Simulation summary

Crystal & Case & Theory & Remark & Result \\
\hline
AlAs & W_Al defect & r2SCAN & this charge state isn't settled & tungsten Bader net charge at a total defect charge of 0 0.89 e; tungsten Bader net charge at a total defect charge of -1 0.74 e \\
gaseous GaMe2(SH) & name: dimethyl(sulfanyl)gallium & B2GP-PLYP-D3(BJ)//ωB97X-D3(BJ) & not checked against measurements & vertical ionization potential 9.51 eV; IE_ad 8.89 eV; adiabatic electron affinity (EA_a) 0.15 eV; anion VDE 1.09 eV \\
Tc + Ta system (two neutral atoms in free space) & lowest electronic state found, relative to the separate atoms & scalar-relativistic PBE0 & not checked against measurements; lacks spin-orbit coupling, which matters here & potential energy of interaction with the atoms 1.1 Å apart 123.3 eV; potential energy of interaction with the atoms 1.2 Å apart 71.39 eV; potential energy of interaction with the atoms 1.3 Å apart 39.76 eV; potential energy of interaction with the atoms 1.4 Å apart 20.42 eV; potential energy of interaction with the atoms 1.5 Å apart 8.759 eV; potential energy of interaction with the atoms 1.6 Å apart 1.939 eV \\
a free-standing (-101) film of 8 cation layers cut from monoclinic (P21/c) ZrO2 & with 1 HCl taken up on each face per 35 Å² cell & r2SCAN on r2SCAN+rVV10 geometries & not checked against measurements & surface energy (mean of both faces, relative to the crystal and free HCl at 0 K) 0.46 J m-2; E_form from bulk monoclinic P21/c and free molecular HCl at 0 K 126.5 meV per cation; total-energy change on adsorption per HCl added to the pristine slab (negative if stabilizing) -2.224 eV \\